First-principles data

## amorphous InGaZnO4 of low density (5.53 g/cm³), O atom (of those within 4 Å) whose 1s level changes most at an O vacancy (charge 0)
r2SCAN results
remark: such values missed their lab check; a learned potential made the glass; some sites may ionize in a larger cell; some sites include a lasting rearrangement of the glass
unsigned ¹⁷O QCC (C_Q), avg. of 32 sites: 4.38 MHz
¹⁷O C_Q magnitude (min of 32 sites): 2.08 MHz
maximum magnitude of the ¹⁷O quadrupolar coupling constant C_Q over 32 sites: 6.20 MHz
1σ spread in the magnitude of C_Q(¹⁷O) across 32 sites: 0.96 MHz
mean absolute ¹⁷O NQCC (C_Q) for the 5 sites with a first coordination shell of 2 In and 1 Ga: 4.84 MHz

## amorphous multicomponent oxide with In, Ga and Zn cations in a mole ratio of 2:1:2, O atom (of those within 4 Å) whose 1s level changes most at interstitial H (charge -1)
LAK on r2SCAN geometries results
remark: such values missed their lab check; a learned potential made the glass; some sites aren't minima in HSE06; some sites include a lasting rearrangement of the glass; most sites probably have a lower form
¹⁷O quadrupole coupling constant magnitude C_Q averaged over the 5 sites where the ¹⁷O bonds to 1 In, 1 Ga and 1 Zn: 4.00 MHz
mean absolute ¹⁷O NQCC (C_Q) for the 4 sites with a first coordination shell of 1 In and 3 Zn: 2.93 MHz